rhombohedral Ge1 Mg2 O6 Zr1 (R3); rigid-ion Morse (force field); VRH shear modulus G: 76.64 GPa; Young's modulus E in the Hill approximation: 198.8 GPa; elastic constant C11: 329.1 GPa; elastic constant C12: 135.6 GPa; elastic constant C13: 85.29 GPa; elastic constant C33: 232.2 GPa